Calculated properties

r²SCAN+SOC gives Ge2W in I4/mmm a density of states within about 0.2 eV of the Fermi level of 0.215 states/eV per atom and a mean Fermi velocity of 4.557 10⁵ m/s.
r2SCAN gives VW$_{2}$Se$_{4}$Te$_{2}$ in P3m1 (in the TaW$_{2}$Se$_{4}$Te$_{2}$ lattice) a density of states within about 0.2 eV of the Fermi level of 0.077 states/eV per atom, a spin polarisation near the Fermi level of -86.23 % and a largest spin moment on one atom of 1.105 μB.
r2SCAN predicts that LaCoAlGa in Cmc2$_{1}$ (in the YCoAlGa lattice) has a density of states within about 0.2 eV of the Fermi level of 0.570 states/eV per atom.
r2SCAN predicts that CaCoSn in P4/nmm has a density of states within about 0.2 eV of the Fermi level of 0.681 states/eV per atom, a spin polarisation near the Fermi level of -19.04 % and a largest spin moment on one atom of 1.369 μB.
optB88-vdW gives MgIr2Ga2 in P4/mbm a density of states within about 0.2 eV of the Fermi level of 0.259 states/eV per atom.
rMS-RPBEl gives Ti$_{2}$Al$_{7}$ in Fmmm a density of states within about 0.2 eV of the Fermi level of 0.486 states/eV per atom.
r2SCAN gives Ca$_{2}$Cd$_{3}$Cu$_{2}$ in C2/m (biaxially strained by -1.6% in the (001) plane) a density of states within about 0.2 eV of the Fermi level of 0.417 states/eV per atom, an energy relative to the unstrained cell of 2.860 meV/atom and a mean in-plane stress, positive in tension of -1.258 GPa.
r2SCAN predicts that CaCrF$_{6}$ in R$\bar{3}$m (in the SrCrF$_{6}$ lattice) has a density of states within about 0.2 eV of the Fermi level of 0.579 states/eV per atom, a spin polarisation near the Fermi level of 100 % and a largest spin moment on one atom of 2.045 μB.